Calculated properties

| Compound | System | Functional | Remark | Result |
|---|---|---|---|---|
| the reaction MoCp(CO)2(NO)* → MoCp(CO)2* + NO* on Mo(321) precovered with 6.6 CO per nm² | 1.67 nm² cell | RPBE//rev-vdW-DF2 | the saddle has no imaginary mode on a rigid slab; the layer rearranges into a higher form than its reference, and a lower one may exist | E_TS − E_IS, with the adsorbed reactant as initial state 0.58 eV; apparent activation barrier, referenced to the gas-phase reactant -0.92 eV |
| SiCl₂F₂(a) → SiCl₂F(a) + F(a) on CoSi₂(110)-Co/Si | - | r2SCAN+rVV10//rev-vdW-DF2 | the same calculation in rev-vdW-DF2 missed its lab check; DFT didn't follow the whole path | E_TS − E_IS, with the adsorbed reactant as initial state 0.87 eV; apparent activation barrier, referenced to the gas-phase reactant 0.45 eV |
| SiH₄* dissociating to SiH₃* + H* on Co/Si-terminated CoSi(100) at 0.6 iPr-dad/nm² | 1.56 nm² cell, iPr-dad: 1,4-diisopropyl-1,4-diazabutadiene | rev-vdW-DF2 | this method missed its lab check on clean surfaces' barriers; an adsorbed state may be short-lived; the saddle has no imaginary mode on a rigid slab; the saddle is mainly another motion than the bond's breaking | E_TS − E_IS, with the adsorbed reactant as initial state 0.11 eV |
| the reaction CH2C(CH2)N* → CH2CN* + CH2* on Al-terminated NiAl(100) | - | RPBE//rev-vdW-DF2 | - | E_TS − E_IS, with the adsorbed reactant as initial state 2.45 eV |